Calculated properties

compound; space group; system; method; remark; result
CrPd9Ag2; P4/mmm, #123; spin polarisation off; vdW-DF-cx; -; electronic density of states near the Fermi level (within about 0.4 eV) 1.297 states/eV per atom
MnPdP; P-62m, #189; ferromagnetic alignment; LDA; -; atomic volume 12.7 Å^3/atom
CsRb2RhO4; I-4m2; -; HSE06; -; atomic volume 21.2 Å^3/atom
Li2ZnSi; F-43m, #216; -; HSE06; -; theoretical E_g 0.54 eV
Na3GaI4; I4/mmm; +3% uniaxial strain along [110]; PBEsol; -; "energy relative to the unstrained structure 1.595 meV/atom; uniaxial tensile stress (negative in compression) 0.544 GPa"
HfSnS4; P2/m; on the lattice of SnPtS4; optB88-vdW; -; electronic density of states near the Fermi level (within about 0.2 eV) 0.128 states/eV per atom
PbAs; C2/m, #12; -; r2SCAN-L; -; electronic density of states near the Fermi level (within about 0.4 eV) 0.206 states/eV per atom
TaCo2Cu; Fm-3m, #225; -; optB86b-vdW; -; "electronic density of states near the Fermi level (within about 0.2 eV) 0.356 states/eV per atom; ⟨v_F⟩ 3.661 10⁵ m/s"
SrCuSeF; P4/nmm, #129; -; r2SCAN+D3(BJ); -; m_e* 0.29 m_e
Ag2CdSiS2Se2; C2, #5; +1.6% strain along [010], no Poisson relaxation; PBEsol; -; m_e* 0.12 m_e
Ta2Ni5Pd5; Pmmm; -; r²SCAN; -; atomic volume 13.5 Å^3/atom
SrPtO3; Imma; -; BLYP; doubtful: the gap is so narrow that the bands may be inverted; direction-averaged hole mass m_h (harmonic mean) 1.721 m_e
AuCu2Li; I-4m2, #119; +0.8% equibiaxial strain in (110); PBEsol; -; "electronic density of states near the Fermi level (within about 0.2 eV) 0.262 states/eV per atom; ⟨v_F⟩ 9.778 10⁵ m/s; energy relative to the unstrained structure 1.015 meV/atom; half-trace of the in-plane stress tensor (compression negative) 1.645 GPa"
InAl3N3Sb; Cm, #8; -; PET-OMat-S (machine-learned potential); -; K_0 74 GPa
Pb2CdSnTe4; I4/mmm; -; r²SCAN; doubtful; electronic density of states near the Fermi level (within about 0.4 eV) 0.133 states/eV per atom
CdMoF6; R-3, #148; at the lattice parameters of MgMoF6; r²SCAN; -; highest spin magnetic moment among all atomic sites 1.716 μ_B
C15H15N3O2; P-1; at 1 GPa; vdW-DF-C09; -; direction-averaged hole mass m_h (harmonic mean) 2.530 m_e
ZrTa7; P4/mmm; -; r²SCAN; -; electronic density of states near the Fermi level (within about 0.2 eV) 1.411 states/eV per atom
MgBeGe2P4; I-4, #82; -; r²SCAN; -; "calculated density 3.188 g/cm³; average nearest-neighbor distance 2.281 Å; length of lattice vector a 5.424 Å; lattice parameter c 10.71 Å; mean bond length between the Ge site and its 4 nearest neighbours 2.339 Å"
h-BN; P6_3/mmc, #194; under uniaxial strain of -1.2% in the [1-100] direction; r2SCAN+rVV10; -; m_e* 0.54 m_e
VScO3; P6_3/mmc, #194; -; MACE-MPA-0 (machine-learned potential); -; K_0 156 GPa
VSn4Te10; P-3m1, #164; -; PBEsol+DMFT; -; theoretical E_g 0.00 eV
WRu2Zn; P4/mmm; on the lattice of WCo2Zn; HSE12; -; "electronic density of states near the Fermi level (within about 0.2 eV) 0.645 states/eV per atom; ⟨v_F⟩ 7.001 10⁵ m/s"
Cd3Zn; Fm-3m; -; PBEsol; -; atomic volume 19.8 Å^3/atom